- cubic perovskite NpBaO$_3$: r²SCAN (remark: doubtful) D(E) averaged from about 0.2 eV below to about 0.2 eV above E$_F$ 0.876 states/eV per atom, spin polarisation near the Fermi level 100 %, Voigt–Reuss–Hill shear modulus 66.77 GPa, E$_{VRH}$ 171.8 GPa, elastic stiffness coefficient c$_{11}$ 234.7 GPa, elastic stiffness coefficient c$_{12}$ 84.09 GPa
- Nb2W5 (R-3m), +1% biaxial strain in the (11-20) plane: PBEsol D(E) averaged from about 0.2 eV below to about 0.2 eV above E$_F$ 0.412 states/eV per atom, E$_{strained}$ − E$_{unstrained}$ 4.278 meV atom⁻¹, average in-plane stress (tensile positive) 4.415 GPa
- monoclinic Cr$_2$Sc$_2$CSi$_2$ (C2/m, monoclinic), pressurized to 12 GPa: r²SCAN D(E) averaged from about 0.2 eV below to about 0.2 eV above E$_F$ 0.318 states/eV per atom
- tetragonal ZrSc$_2$As$_3$ (I4/mmm, tetragonal): r²SCAN D(E) averaged from about 0.2 eV below to about 0.2 eV above E$_F$ 0.281 states/eV per atom
- tetragonal CdIr$_4$Ca$_2$Si$_3$ (P$\bar{4}$m2, tetragonal): AM05 D(E) averaged from about 0.2 eV below to about 0.2 eV above E$_F$ 0.326 states/eV per atom
- Cr3C2 (P4/mbm), +1.5% biaxial strain in the (110) plane, other dimensions held: r²SCAN D(E) averaged from about 0.2 eV below to about 0.2 eV above E$_F$ 0.912 states/eV per atom, E$_{strained}$ − E$_{unstrained}$ 8.941 meV atom⁻¹, average in-plane stress (tensile positive) 11.02 GPa
- cubic IrCoRuNb (F$\bar{4}$3m, cubic): LDA D(E) averaged from about 0.2 eV below to about 0.2 eV above E$_F$ 2.060 states/eV per atom, mean Fermi velocity ⟨v$_F$⟩ 1.839 10⁵ m/s, spin polarisation near the Fermi level -25.15 %, max. atomic spin moment m$_s$ 0.806 Bohr magnetons
- tetragonal AlAg$_4$La$_5$ (P4/mmm, tetragonal): PBEsol D(E) averaged from about 0.2 eV below to about 0.2 eV above E$_F$ 0.972 states/eV per atom
- tetragonal AlMg$_4$Se$_5$ (I4/mmm, tetragonal): r²SCAN D(E) averaged from about 0.2 eV below to about 0.2 eV above E$_F$ 0.070 states/eV per atom
- orthorhombic SnAgNi$_2$ (Ama2, orthorhombic), pressurized to 8 GPa: r²SCAN+rVV10 D(E) averaged from about 0.2 eV below to about 0.2 eV above E$_F$ 0.576 states/eV per atom
- Ba2ZnPBi (Cmc21): SG4 D(E) averaged from about 0.2 eV below to about 0.2 eV above E$_F$ 0.338 states/eV per atom
- tetragonal GaInAu$_2$Te$_4$ (I$\bar{4}$2m, tetragonal): HSE06 D(E) averaged from about 0.2 eV below to about 0.2 eV above E$_F$ 0.015 states/eV per atom
- Ir3Pt4Cu (P4/mmm), on the lattice of Co3Pt4Cu: PBEsol D(E) averaged from about 0.2 eV below to about 0.2 eV above E$_F$ 1.190 states/eV per atom, Voigt–Reuss–Hill shear modulus 170.5 GPa, E$_{VRH}$ 455.7 GPa, elastic stiffness coefficient c$_{11}$ 679.6 GPa, elastic stiffness coefficient c$_{12}$ 329.7 GPa, elastic stiffness coefficient c$_{13}$ 395.6 GPa
- orthorhombic PtCoRhTa (Pmmm, orthorhombic), +1% uniaxial deformation along [001], cell otherwise fixed: PBEsol+SOC D(E) averaged from about 0.2 eV below to about 0.2 eV above E$_F$ 0.533 states/eV per atom, max. atomic spin moment m$_s$ 0.699 Bohr magnetons, largest orbital moment magnitude on any atom 0.019 Bohr magnetons
- rhombohedral In$_2$Cu$_2$AgNi$_3$ (R3m, rhombohedral): PBEsol D(E) averaged from about 0.2 eV below to about 0.2 eV above E$_F$ 0.555 states/eV per atom
- orthorhombic ScGe$_2$ (Cmcm, orthorhombic), ε$_{biax}$ = -2.4% in the (001) plane, all other strains zero: PBEsol D(E) averaged from about 0.2 eV below to about 0.2 eV above E$_F$ 0.357 states/eV per atom, E$_{strained}$ − E$_{unstrained}$ 13.74 meV atom⁻¹, average in-plane stress (tensile positive) -5.471 GPa
- hexagonal Pb$_3$Pd$_2$ (P6$_3$/mmc, hexagonal): HSE06 D(E) averaged from about 0.2 eV below to about 0.2 eV above E$_F$ 0.321 states/eV per atom, Voigt–Reuss–Hill shear modulus 21.64 GPa, E$_{VRH}$ 59.26 GPa, elastic stiffness coefficient c$_{11}$ 95.48 GPa, elastic stiffness coefficient c$_{12}$ 61.80 GPa, elastic stiffness coefficient c$_{13}$ 64.27 GPa
- cubic Al (Fm$\bar{3}$m, cubic): WC D(E) averaged from about 0.2 eV below to about 0.2 eV above E$_F$ 0.387 states/eV per atom, mean Fermi velocity ⟨v$_F$⟩ 14.91 10⁵ m/s
- trigonal NbHf$_5$C$_3$ (P31m, trigonal): r²SCAN+D3(BJ)+SOC D(E) averaged from about 0.2 eV below to about 0.2 eV above E$_F$ 0.726 states/eV per atom
- Na4Ga3Ge (Pmm2): LDA D(E) averaged from about 0.2 eV below to about 0.2 eV above E$_F$ 0.525 states/eV per atom
- rhombohedral ZnCu$_2$CdSc$_4$ (R$\bar{3}$m, rhombohedral), -0.75% isotropic strain within the (0001) plane: HSEsol+SOC D(E) averaged from about 0.2 eV below to about 0.2 eV above E$_F$ 0.558 states/eV per atom, E$_{strained}$ − E$_{unstrained}$ 1.225 meV atom⁻¹, average in-plane stress (tensile positive) -1.504 GPa
- tetragonal Al$_5$CoRu$_4$ (P4/mmm, tetragonal): rMS-RPBEl D(E) averaged from about 0.2 eV below to about 0.2 eV above E$_F$ 0.669 states/eV per atom
- monoclinic K$_2$N$_2$Cl (C2/m, monoclinic), +2.25% uniaxial strain parallel to [100]: v2-sregTM D(E) averaged from about 0.2 eV below to about 0.2 eV above E$_F$ 0.538 states/eV per atom
- CoCd (P6/mmm), spins parallel: PBEsol D(E) averaged from about 0.2 eV below to about 0.2 eV above E$_F$ 0.792 states/eV per atom, spin polarisation near the Fermi level -54.53 %, max. atomic spin moment m$_s$ 1.385 Bohr magnetons
- rhombohedral BiCd$_2$Cl (R3m, rhombohedral): PBEsol D(E) averaged from about 0.2 eV below to about 0.2 eV above E$_F$ 0.209 states/eV per atom, mean Fermi velocity ⟨v$_F$⟩ 4.273 10⁵ m/s
- Ti2TaCu6 (P6/mmm): TM D(E) averaged from about 0.2 eV below to about 0.2 eV above E$_F$ 0.492 states/eV per atom
- monoclinic AlCuTi$_2$ (P2$_1$/m, monoclinic), +2.4% uniaxial strain parallel to [100]: vdW-DF D(E) averaged from about 0.2 eV below to about 0.2 eV above E$_F$ 0.780 states/eV per atom
- Ag2Se3 (Immm), on the lattice of Ag2Te3: MGGAC D(E) averaged from about 0.2 eV below to about 0.2 eV above E$_F$ 0.427 states/eV per atom
- hexagonal TiZr$_4$C$_2$Se (P$\bar{6}$m2, hexagonal): vdW-DF3-opt2 D(E) averaged from about 0.2 eV below to about 0.2 eV above E$_F$ 0.450 states/eV per atom
- Ti6IrBi (Pm-3): HSE06 D(E) averaged from about 0.2 eV below to about 0.2 eV above E$_F$ 0.447 states/eV per atom, Voigt–Reuss–Hill shear modulus 63.50 GPa, E$_{VRH}$ 166.9 GPa, elastic stiffness coefficient c$_{11}$ 268.7 GPa, elastic stiffness coefficient c$_{12}$ 90.39 GPa, elastic stiffness coefficient c$_{44}$ 50.46 GPa
- V3Co (Pm-3n): LDA (VWN) (remark: doubtful: the average over energy may be far from the value at the Fermi level itself, and can even change the other way) D(E) averaged from about 0.2 eV below to about 0.2 eV above E$_F$ 0.812 states/eV per atom
- orthorhombic CuInCsSe$_2$ (Cmme, orthorhombic): GAM D(E) averaged from about 0.2 eV below to about 0.2 eV above E$_F$ 0.640 states/eV per atom